* WOBr2I2 (space group C2/m): r2SCAN+rVV10 DOS within ~0.4 eV of EF 0.220 states/eV per atom
* Ca2MnBiO6 (space group C2/m), (010) surface, 11.1 Å film: DFT (LDA) (remark: not the ground state) magnetization M 0.26 Bohr magnetons per atom
* Ag5 Cu4 (space group No. 42), (100) face, t_film = 7.8 Å: DFT (r2SCAN) mean NN distance 2.570 angstrom, slab thickness between the outermost nuclei 6.028 angstrom, smallest interatomic separation 2.442 angstrom
* Ge6 Si1 Sn5 (space group No. 1), neutral Sn vacancy defect (v_Sn) (next to 1 Ge and 3 Sn), 24-atom supercell, referenced to the pure elements: MACE-MPA-0 (machine-learned potential) E_form 0.83 eV
* Mo2 Nb1 S10 W2, neutral S vacancy defect (v_S) (next to 2 Mo and 1 W) in a sheet, 30 atoms per supercell: HLE17 (remark: doubtful) workfunction 7.08 eV
* Ca4 S5 Sr1 (space group No. 12), (110) face, t_film = 11.4 Å: BEEF-vdW electron affinity (EA) 3.12 eV
* InGa5AlSb7 (space group Cm), neutral Ga vacancy (site 3 of 5), 28-atom cell: DFT (r2SCAN) average nearest-neighbor outward relaxation at the defect site -0.308 angstrom, max. displacement of host atoms 0.517 angstrom
* O2 S3 Se1 Te2 Zn8 (space group No. 25): hybrid DFT (HSE06) computed electronic band gap 0.00 eV
* Ag1 Ca2 Cu4 Ga3 (space group No. 21): r2SCAN+SOC DOS within ~0.4 eV of EF 0.414 states/eV per atom
* Cs4 S14 Ti3 (space group No. 15), Hf on the Ti site (Hf_Ti) (8-fold site), 1 out of 6: TASK computed widest gap in the density of states around EF 1.916 eV, computed HOMO-LUMO gap 1.916 eV
* R-niobium pentoxide, (010) face, t_film = 7.6 Å: hybrid DFT (HSE06) specific surface energy 0.69 J/m²
* Co1 Ge1 Nb1 (space group No. 62), (001) face, t_film = 3.5 Å: hybrid DFT (HSE06) computed electronic band gap 0.00 eV
* Co8 Fe1 Ni1 (space group No. 6), Zn on the Fe site (Zn_Fe), 1 out of 4: DFT (PBEsol) a 2.459 angstrom, unit cell dimension b 3.987 angstrom, lattice parameter c 10.76 angstrom, average distance from the dopant site to its 12 nearest neighbors 2.483 angstrom, relative change in volume per atom 0.414 %
* Br6 Cd1 Mn2, S on the Br site (S_Br) in a sheet, 1 out of 24: DFT (PBEsol) ΔE_sub 1.23 eV
* In6AlGa3P10 (space group C2): DFT (r2SCAN) V/N 23.5 A^3/atom
* Fe1 Mg1 Sc2 (space group No. 123), (110) face, t_film = 11.0 Å: hybrid DFT (HSE06) computed electronic band gap 0.00 eV